Calculated properties

Task: estimate the HSE06 result for an Al atom (bonded to 4 O at 1.80 to 1.89 Å; 5.8 Å into the amorphous Al2O3 from the interface) in a stack of Al2O3 on Si(001) (remark: one small model of the interface).
Answer: net charge on Al from ground-state IAO population analysis 1.38 e

Task: estimate the HSE06 result for an Al atom (bonded to 4 O at 1.73 to 1.82 Å; 0.9 Å into the amorphous HfO2 from the SiO2/HfO2 interface nearest the channel's lower face) in a stack of Al-doped HfO2/SiO2 on Si(001) (remark: one small model of the interface).
Answer: net charge on Al from ground-state IAO population analysis 1.32 e